Simulation summary

Within transition-state theory on r²SCAN+rVV10, the reaction Si-O + HCl → Si-Cl + H-O of one molecule with one Si-O bond in glassy Si₄O₅N₂ (at one 1.64 Å bond picked as typical, with the attacked Si bonded to 3 O and 1 N, and the leaving O to 2 Si at an angle of 117° to the bond) (remark: not checked against measurements; a learned potential made the glass; no tunnelling or back reaction) is found to have a log10 of the prefactor in s⁻¹ (including the zero-point term, 900 °C) of 12.1.
Within transition-state theory on r²SCAN+rVV10, the reaction Si-O + CH3OH → Si-OCH3 + H-O of one molecule with one Si-O bond in Si₂₈B₆P₄O₇₅ glass (a borophosphosilicate with Si, B and P in the atomic proportions 14:3:2) (at one 1.63 Å bond picked for a low transition state, with the attacked Si bonded to 4 O, and the leaving O to 1 P and 1 Si at an angle of 151° to the bond) (remark: not checked against measurements; the glass is a bond-switching model; rough, as the saddle's unstable mode wasn't resolved; no tunnelling or back reaction) is found to have a log10 of the prefactor in s⁻¹ (including the zero-point term, 900 °C) of 12.3.
The reaction Ti-O + NH3 → Ti-NH2 + H-O of one molecule with one Ti-O bond in glassy TiSi₂O₆ (at one 1.79 Å bond picked as typical, with the attacked Ti bonded to 5 O, and the leaving O to 2 Ti at an angle of 120° to the bond) was studied in transition-state theory on r²SCAN+rVV10 (remark: not checked against measurements; a learned potential made the glass; other bonds change too; the attacked bond doesn't fully break; a higher saddle may lie on the way; no tunnelling or back reaction), where its log10 of the prefactor in s⁻¹ (including the zero-point term, 25 °C) equals 14.8, its log10 of the prefactor in s⁻¹ (including the zero-point term, 400 °C) equals 13.8 and its log10 of the prefactor in s⁻¹ (including the zero-point term, 900 °C) equals 13.6.
Within transition-state theory on r²SCAN+rVV10, the reaction Si-H + HCl → Si-Cl + H2 of one molecule with one Si-H bond in hydrogenated amorphous silicon, with 10% H (modelled as H12Si108) (at one 1.49 Å bond picked for a low transition state, with the attacked Si bonded to H at 1.49, Si at 2.34, Si at 2.36 and Si at 2.37 Å, and the leaving H to 1 Si) (remark: not checked against measurements; a learned potential made the glass; other bonds change too; the highest of 3 saddles; a higher saddle may lie on the way; no tunnelling or back reaction) is found to have a log10 of the prefactor in s⁻¹ (including the zero-point term, 25 °C) of 13.1, a log10 of the rate constant in s⁻¹ (once the molecule is beside the bond, 400 °C) of 3.7, a log10 of the prefactor in s⁻¹ (including the zero-point term, 400 °C) of 12.9, a log10 of the rate constant in s⁻¹ (once the molecule is beside the bond, 900 °C) of 7.7 and a log10 of the prefactor in s⁻¹ (including the zero-point term, 900 °C) of 12.9.
Within transition-state theory on r²SCAN+rVV10, the reaction Si-C + HBr → Si-Br + H-C of one molecule with one Si-C bond in silicon oxycarbide (amorphous, 9 at% C, 0 at% H, model formula Si₄₂C₁₀O₆₄) (at one 1.88 Å bond picked for a low transition state, with the attacked Si bonded to 2 O and 2 C, and the leaving C to 4 Si at angles of 87°, 109° and 139° to the bond) (remark: not checked against measurements; the glass is a bond-switching model; rough, as the saddle's unstable mode wasn't resolved; no tunnelling or back reaction) is found to have a log10 of the prefactor in s⁻¹ (including the zero-point term, 25 °C) of 11.2, a log10 of the rate constant in s⁻¹ (once the molecule is beside the bond, 400 °C) of -1.8, a log10 of the rate per bond in s⁻¹ (in equilibrium with the gas at 1 bar, 400 °C) of -5.5, a log10 of the prefactor in s⁻¹ (including the zero-point term, 400 °C) of 11.4, a log10 of the rate constant in s⁻¹ (once the molecule is beside the bond, 900 °C) of 3.8 and a log10 of the rate per bond in s⁻¹ (in equilibrium with the gas at 1 bar, 900 °C) of -0.9.
Within transition-state theory on r²SCAN+rVV10, the reaction Ta-O + HCl → Ta-Cl + H-O of one molecule with one Ta-O bond in amorphous Ta2O5 (at one 1.89 Å bond picked for a low transition state, with the attacked Ta bonded to 5 O, and the leaving O to 2 Ta at an angle of 160° to the bond) (remark: not checked against measurements; a learned potential made the glass; rough, as the saddle's unstable mode wasn't resolved; the attacked bond doesn't fully break; a higher saddle may lie on the way; no tunnelling or back reaction) is found to have a log10 of the prefactor in s⁻¹ (including the zero-point term, 25 °C) of 13.4, a log10 of the prefactor in s⁻¹ (including the zero-point term, 400 °C) of 12.9 and a log10 of the prefactor in s⁻¹ (including the zero-point term, 900 °C) of 12.8.
The reaction As-As + H2 → As-H + H-As of one molecule with one As-As bond in glassy As₂Se₃ (at one 2.51 Å bond picked for a low transition state and as typical, with the attacked As bonded to 1 Se and 2 As, and the leaving As to 2 Se and 1 As at angles of 89° and 107° to the bond) was studied in transition-state theory on r²SCAN+rVV10 (remark: not checked against measurements; a learned potential made the glass; other bonds change too; no tunnelling or back reaction), where its log10 of the prefactor in s⁻¹ (including the zero-point term, 25 °C) equals 12.7, its log10 of the rate constant in s⁻¹ (once the molecule is beside the bond, 400 °C) equals -2.0, its log10 of the rate per bond in s⁻¹ (in equilibrium with the gas at 1 bar, 400 °C) equals -7.8, its log10 of the prefactor in s⁻¹ (including the zero-point term, 400 °C) equals 12.0, its log10 of the rate constant in s⁻¹ (once the molecule is beside the bond, 900 °C) equals 3.7 and its log10 of the rate per bond in s⁻¹ (in equilibrium with the gas at 1 bar, 900 °C) equals -1.5.
Within transition-state theory on r²SCAN+rVV10, the reaction Si-C + CH3OH → Si-OCH3 + H-C of one molecule with one Si-C bond in organosilicate glass (SiCOH) with CH2 as a quarter of its bridges (modelled as Si32C16O48H32) (at one 1.84 Å bond picked for a low product, with the attacked Si bonded to 3 O and 1 C, and the leaving C to 2 H and 2 Si at angles of 106°, 111° and 117° to the bond) (remark: not checked against measurements; the glass is a bond-switching model; no tunnelling or back reaction) is found to have a log10 of the prefactor in s⁻¹ (including the zero-point term, 25 °C) of 13.1, a log10 of the rate constant in s⁻¹ (once the molecule is beside the bond, 400 °C) of -5.1, a log10 of the rate per bond in s⁻¹ (in equilibrium with the gas at 1 bar, 400 °C) of -7.9, a log10 of the prefactor in s⁻¹ (including the zero-point term, 400 °C) of 12.0, a log10 of the rate constant in s⁻¹ (once the molecule is beside the bond, 900 °C) of 1.9 and a log10 of the rate per bond in s⁻¹ (in equilibrium with the gas at 1 bar, 900 °C) of -2.6.
The reaction In-O + NH3 → In-NH2 + H-O of one molecule with one In-O bond in glassy InGaZnO₄ (at one 2.09 Å bond picked for a low transition state, with the attacked In bonded to 5 O, and the leaving O to 1 Zn and 2 In at angles of 93° and 132° to the bond) was studied in transition-state theory on r²SCAN+rVV10 (remark: not checked against measurements; a learned potential made the glass; other bonds change too; rough, as the saddle's unstable mode wasn't resolved; a higher saddle may lie on the way; no tunnelling or back reaction), where its log10 of the prefactor in s⁻¹ (including the zero-point term, 25 °C) equals 14.7, its log10 of the prefactor in s⁻¹ (including the zero-point term, 400 °C) equals 13.6 and its log10 of the prefactor in s⁻¹ (including the zero-point term, 900 °C) equals 13.2.
Within transition-state theory on r²SCAN+rVV10, the reaction Ge-Ge + H2S → Ge-SH + H-Ge of one molecule with one Ge-Ge bond in glassy GeSe (at one 2.6 Å bond picked for a low transition state, with the attacked Ge bonded to 2 Se and 1 Ge, and the leaving Ge to 2 Se and 2 Ge at angles of 103°, 110° and 127° to the bond) (remark: not checked against measurements; a learned potential made the glass; other bonds change too; no tunnelling or back reaction) is found to have a log10 of the prefactor in s⁻¹ (including the zero-point term, 25 °C) of 14.0, a log10 of the rate constant in s⁻¹ (once the molecule is beside the bond, 400 °C) of 9.3, a log10 of the prefactor in s⁻¹ (including the zero-point term, 400 °C) of 13.1, a log10 of the rate constant in s⁻¹ (once the molecule is beside the bond, 900 °C) of 10.7 and a log10 of the prefactor in s⁻¹ (including the zero-point term, 900 °C) of 12.9.
Within transition-state theory on r²SCAN+rVV10, the reaction Si-O + H2S → Si-SH + H-O of one molecule with one Si-O bond in amorphous SiO₂ containing one OH for every six silicon atoms (simulated as Si₃₆O₇₅H₆) (at one 1.63 Å bond picked for a low transition state, with the attacked Si bonded to 4 O, and the leaving O to 2 Si at an angle of 136° to the bond) (remark: not checked against measurements; the glass is a bond-switching model; no tunnelling or back reaction) is found to have a log10 of the prefactor in s⁻¹ (including the zero-point term, 25 °C) of 14.0, a log10 of the rate constant in s⁻¹ (once the molecule is beside the bond, 400 °C) of 3.0, a log10 of the rate per bond in s⁻¹ (in equilibrium with the gas at 1 bar, 400 °C) of -2.0, a log10 of the prefactor in s⁻¹ (including the zero-point term, 400 °C) of 13.2, a log10 of the rate constant in s⁻¹ (once the molecule is beside the bond, 900 °C) of 7.1 and a log10 of the rate per bond in s⁻¹ (in equilibrium with the gas at 1 bar, 900 °C) of 1.3.
Within transition-state theory on r²SCAN+rVV10, the reaction Se-Se + H2S → Se-SH + H-Se of one molecule with one Se-Se bond in glassy GeSe₂ (at one 2.35 Å bond picked as typical, with the attacked Se bonded to 1 Se and 1 Ge, and the leaving Se to 1 Se and 1 Ge at an angle of 94° to the bond) (remark: not checked against measurements; a learned potential made the glass; the highest of 2 saddles; leaves out any barrier to the bond's final parting; a higher saddle may lie on the way; no tunnelling or back reaction) is found to have a log10 of the prefactor in s⁻¹ (including the zero-point term, 25 °C) of 13.5, a log10 of the rate constant in s⁻¹ (once the molecule is beside the bond, 400 °C) of 1.4, a log10 of the rate per bond in s⁻¹ (in equilibrium with the gas at 1 bar, 400 °C) of -3.4, a log10 of the prefactor in s⁻¹ (including the zero-point term, 400 °C) of 12.9, a log10 of the rate constant in s⁻¹ (once the molecule is beside the bond, 900 °C) of 6.2 and a log10 of the rate per bond in s⁻¹ (in equilibrium with the gas at 1 bar, 900 °C) of 0.7.